Calculated properties

Compound  Space group  System  Functional  Remark  Result  lab value
PbMnO3  P4mm  -  r2SCAN+U  -  formation energy -1.56 eV/atom  -
K2GdCuMo2O10  P-1  -  HSE06  -  magnetization M 0.00 μB per atom  -
Li3Ni4O8  R-3  -  r2SCAN+U  -  density 4.79 g cm⁻³; energy above the lowest-energy combination of other phases 16 meV per atom  -
HgZnTeCl2  P21/m  spin-unpolarized  r2SCAN+rVV10  -  V/N 28.5 Å^3/atom  -
Rb2SbBr6  Fm-3m  -  r2SCAN+rVV10  -  magnetization M 0.00 μB per atom  -
NaSrTiRuO6  I-4  -  r2SCAN+rVV10  -  formation energy -2.47 eV/atom  -
Na3Au2O4F  C2/m  -  r2SCAN  -  formation energy -1.29 eV/atom  -
Ac2HAsO2  P3m1  -  r2SCAN  -  magnetization M 0.00 μB per atom  -
Sr2Co2O5  Pmc21  -  r2SCAN+U  -  energy above the lowest-energy combination of other phases 1 meV per atom  -
LaBO3  Pnma  gap: HSE06, wavelength: 589, thickness: 500  r2SCAN with independent particles and HSE06's gap, at 589 nm  -  refractive index at 589 nm (for photon energies below the direct gap) 1.85; Δn at 589 nm (for hν < direct E_g) 0.074  -
Na2CrAs2  I-42d  -  r2SCAN  -  formation energy -0.38 eV/atom  -
Sc2Rh6B  Fm-3m  -  r2SCAN  -  modulus of rigidity 99 GPa; E 258 GPa  -
CsCl-type RbI  Pm-3m  -  HSE06  -  calculated band gap 4.37 eV  RbI (rocksalt, Fm-3m): band gap 6.1 eV
Li3NbO4  Imma  -  r2SCAN  -  formation energy -2.59 eV/atom  -
La3Al2Ge2  Immm  -  r2SCAN  -  density 5.57 g cm⁻³; energy above the lowest-energy combination of other phases -3 meV per atom; E_coh 4.63 eV/atom; Fermi-level density of states 0.40 per eV per atom  -
Na6Li4Cr5F24  I41/a  -  r2SCAN+U  the magnetic order is undecided  magnetization M 0.41 μB per atom  -